Simulation summary

We ran LAK + Landauer transport on the bcc W Σ3 (111)[11̄0] symmetric tilt GB with Ni at the boundary (interstitial, 2.87 solute atoms/nm²) (remark: the same calculation in r2SCAN missed its lab check on pure metals' clean boundaries; may not be converged) and found that its solute-induced increase in specific grain boundary resistance is -0.46 fΩ m², its RA product is 1.22 fΩ m², its 1 − T̄ (T̄ = mean electron transmission probability) is 47.2 % and its area-normalised Landauer conductance, G/A is 0.3885 ×10¹⁵ S/m².
When O segregated at the fcc Cu Σ5 (210)[001] symmetric tilt GB (interstitial, 1.17 solute atoms/nm²) is calculated with LAK + Landauer transport (remark: the same calculation in r2SCAN missed its lab check on pure metals' clean boundaries), the solute-induced increase in specific grain boundary resistance is 0.128 fΩ m², the RA product is 0.274 fΩ m², the 1 − T̄ (T̄ = mean electron transmission probability) is 24.0 % and the area-normalised Landauer conductance, G/A is 0.8773 ×10¹⁵ S/m².
When a Si atom (bonded to O and 3 C) of intact adsorbed SiMe3(OMe) on a-HfO₂ with OH coverage of 6.7 nm⁻² (surface concentration Γ = 0.84 nm⁻²) is calculated with HSE06 ΔSCF on r2SCAN+rVV10 geometries (remark: not checked against measurements; one small patch, and a learned potential made the glass), the core-level Si 2p3/2 binding-energy shift (relative to Si bonded to O and 3 C in gaseous SiMe3(OMe)) is -0.40 eV.
When an F atom (bonded to Cl; accepting an H bond from N; one of 3 alike) of intact adsorbed ClF3 on amorphous Si₃N₄ with NH₂ and NH surface densities of 4.3 and 4.3 nm⁻², respectively (surface concentration Γ = 0.86 nm⁻²) is calculated with PBEsol ΔSCF on r2SCAN+rVV10 geometries (remark: its lab check passed, but had no case like this; one small patch, and a learned potential made the glass; the surface is metastable, as it has a lower form; at best metastable, as a reacted form is lower; less sure, as electrons probably drifted into a level that the hole pulls down), the fluorine 1s ionisation energy referred to the adsorbate-free surface's vacuum level after calibration against a single measured line is 688.33 eV.
When gaseous Ru(C4H6) (name: (butadiene)ruthenium) is calculated with r2SCAN-D4//ωB97X-D3(BJ), the E_el(S = 1) − E_el(S = 0) is 0.36 eV.
When an In atom (bonded to 5 O; 3.82 Å from the defect) at an O vacancy (charge +2; the missing O was bonded to 2 In and 2 Ga; nearest metals In at 2.3 Å, Ga at 2.5 Å, In at 2.6 Å, Ga at 3.0 Å and Ga at 3.3 Å) in low-density amorphous InGaZnO₄ (5.53 g/cm³) is calculated with r2SCAN (remark: not checked against measurements; a learned potential made the glass; without the cell's charged background, about 0.2 eV higher per unit of positive charge; with the core hole its sign may differ), the initial-state chemical shift of the In 1s binding energy from its mean in the defect-free film is 0.01 eV and the change in the atom's initial-state In 1s binding energy on introducing the defect is 0.05 eV.
When the isolated neutral He–Ne diatomic system (lowest-lying state found, measured from the free-atom dissociation limit) is calculated with scalar-relativistic MP2 (remark: the same calculation in r2SCAN missed its lab check on noble gases' repulsion below 80 eV), the pair potential V(r) at r = 1.2 Å is 4.499 eV, the pair potential V(r) at r = 1.3 Å is 2.930 eV, the pair potential V(r) at r = 1.4 Å is 1.899 eV, the pair potential V(r) at r = 1.5 Å is 1.226 eV, the pair potential V(r) at r = 1.6 Å is 0.788 eV and the pair potential V(r) at r = 1.8 Å is 0.320 eV.
We ran r2SCAN + T-matrix and Boltzmann transport on zinc in an interstitial position (Znᵢ) in bixbyite diindium trioxide (q = +2, no scattering by free electrons or holes) (remark: this method missed its lab check on dopants that give free carriers; the defect's scattering is probably a little low) and found that its defect density required to reduce the lattice thermal conductivity by 10% at 300 K is 1.4e+19 per cm³ and its defect density required to reduce the lattice thermal conductivity by 50% at 300 K is 2.8e+20 per cm³.